- WSi [P-6m2]: PET-OMAD-S (machine-learned potential) elastic constant C44 194.5 GPa, Poisson's ratio (Hill average) 0.312, longitudinal speed of sound in a polycrystal 5.382 km/s, transverse speed of sound in a polycrystal 2.816 km/s, elastic Debye temperature 384.0 K
- TlBiS2 [R-3m]: PET-OMAD-S (machine-learned potential) elastic constant C44 28.97 GPa, Poisson's ratio (Hill average) 0.284, longitudinal speed of sound in a polycrystal 3.076 km/s, transverse speed of sound in a polycrystal 1.691 km/s, elastic Debye temperature 189.2 K